DFT results

film of amorphous Zr$_{0.9}$Ga$_{0.1}$O$_{1.95}$ on 4H-SiC / r2SCAN with hybrid band edges (remark: a learned potential made the glass) / hole barrier 2.12 eV
hexagonal CdSe(10$\bar{1}$0) deposited on orthorhombic Al$_{2}$TiO$_{5}$(011) / r2SCAN+rVV10 / work of separation 0.30 J/m² / shortest distance across 2.47 Å / interface dipole 0.42 eV